clean (110) surface of tungsten, C atom (in C4H10Ga; bonded to 2 H, C and Ga) of reacted GaEt3 (split into C4H10Ga (on W) and C2H5 (on W)), at a coverage of 0.88/nm²; RPBE ΔSCF on r²SCAN+rVV10 geometries (remark: its lab check passed, but had no case like this; other products may be lower); binding energy E_b of the carbon 1s level with respect to the Fermi energy after calibration to one experimental line: 283.69 eV
clean amorphous InGaZnO4 surface, C atom (bonded to 2 F, and to O and Ga of the surface) of intact adsorbed CF2, at a coverage of 0.86/nm²; r²SCAN ΔSCF on r²SCAN+rVV10 geometries (remark: its lab check passed, but had no case like this; one small patch, and a learned potential made the glass; at best metastable, as a reacted form is lower; a bond of the surface opens); C 1s binding energy (referenced to the vacuum level of the adsorbate-free surface, calibrated to one measured line): 294.94 eV
CH3-terminated amorphous SiO2 (4.1 Si-CH3 nm⁻²), C atom (in a molecule with no bond to the surface; bonded to 3 H and O) of intact adsorbed Hf(MeCp)2Me(OMe), at a coverage of 0.69/nm²; r²SCAN ΔSCF on r²SCAN+rVV10 geometries (remark: its lab check passed, but had no case like this; one small patch, and a learned potential made the glass); C 1s binding energy (referenced to the vacuum level of the adsorbate-free surface, calibrated to one measured line): 290.90 eV
Mo(110) surface with a 1/2 ML (2×1) oxygen overlayer in threefold sites, C atom (bonded to 3 H and O; C-O 1.45 Å; one of 2 alike) of intact adsorbed Hf(OMe)4, at a coverage of 0.89/nm²; RPBE ΔSCF on r²SCAN+rVV10 geometries (remark: its lab check passed, but had no case like this); binding energy E_b of the carbon 1s level with respect to the Fermi energy after calibration to one experimental line: 285.79 eV
gaseous tris(isopropylcyclopentadienyl)lanthanum (La(iPrCp)3), C atom (bonded to 3 H and C; the higher in binding energy of 2 such; one of 2 alike), free molecule; r²SCAN ΔSCF on r²SCAN+rVV10 geometries (remark: its lab check passed, but lacked some of these elements); vacuum-referenced C 1s core-level binding energy calibrated against one experimental peak: 290.34 eV; C 1s XPS peak shift in binding energy, referenced to C with 4 bonded H neighbours in CH4 vapour: -0.50 eV; C 1s CLS in the initial-state approximation, relative to C bonded to 4 H in an isolated CH4 molecule: 0.70 eV; core-hole screening part of the C 1s CLS relative to C coordinated to 4 H in an isolated CH4 molecule: -1.20 eV
amorphous Al2O3 with 7.2 F per nm², C atom (bonded to 3 H and C) of intact adsorbed EtSH, coverage 0.90 per nm²; PBEsol ΔSCF on r²SCAN+rVV10 geometries (remark: its lab check passed, but had no case like this; one small patch, and a learned potential made the glass; the surface is metastable, as it has a lower form; a bond of the surface opens); C 1s binding energy (referenced to the vacuum level of the adsorbate-free surface, calibrated to one measured line): 291.21 eV
O-precovered Ru(0001) (0.25 ML, hcp sites, 2×2), C atom (bonded to O and 3 C) of intact adsorbed tBuOH, at a coverage of 0.99/nm²; RPBE ΔSCF on r²SCAN+rVV10 geometries (remark: its lab check passed, but had no case like this; the hole is probably overscreened in this small cell); binding energy E_b of the carbon 1s level with respect to the Fermi energy after calibration to one experimental line: 286.62 eV
bare TiN(100) surface, C atom (in C3H9Si; bonded to 3 H and Si; one of 3 alike) of the adsorbed product of the step SiMe3(NMe2) → SiMe3* + NMe2*, at a coverage of 0.86/nm²; RPBE ΔSCF on r²SCAN+rVV10 geometries (remark: its lab check passed, but had no case like this; the product may have lower forms; the hole is probably overscreened in this small cell); binding energy E_b of the carbon 1s level with respect to the Fermi energy after calibration to one experimental line: 285.28 eV
gaseous N,N'-di-tert-butylacetamidine (HtBu-amd), C atom (bonded to N and 3 C; C-N 1.46 Å, C-C 1.53 to 1.54 Å), isolated molecule; PBEsol ΔSCF on r²SCAN+rVV10 geometries; vacuum-referenced C 1s core-level binding energy calibrated against one experimental peak: 291.05 eV; C 1s XPS peak shift in binding energy, referenced to C with 4 bonded H neighbours in CH4 vapour: 0.21 eV
bare Si(100) p(2×2) surface with tilted dimers, C atom (bonded to 3 H and N) of intact adsorbed MeNH2, at a coverage of 0.85/nm²; r²SCAN ΔSCF on r²SCAN+rVV10 geometries; C 1s binding energy (referenced to the vacuum level of the adsorbate-free surface, calibrated to one measured line): 291.72 eV
clean (111) surface of rhodium, C atom (bonded to O and Co; one of 2 alike) of intact adsorbed dicobalt hexacarbonyl tert-butylacetylene, at a coverage of 1.01/nm²; PBEsol ΔSCF on r²SCAN+rVV10 geometries (remark: its lab check passed, but had no case like this; at best metastable, as a reacted form is lower); binding energy E_b of the carbon 1s level with respect to the Fermi energy after calibration to one experimental line: 286.29 eV
(100)-oriented Si0.5Ge0.5 in the 2×1 dimer reconstruction with one chemisorbed H at every dimer atom, C atom (in C5H13AlO; bonded to H, O and 2 C) of reacted AlMe2(OiPr) (inserted into a surface Ge-Si bond), at a coverage of 0.82/nm²; HSE06 ΔSCF on r²SCAN+rVV10 geometries (remark: its lab check passed, but had no case like this; one random arrangement of the alloy; other products may be lower; less sure, as electrons probably drifted into a level that the hole pulls down); C 1s binding energy (referenced to the vacuum level of the adsorbate-free surface, calibrated to one measured line): 291.91 eV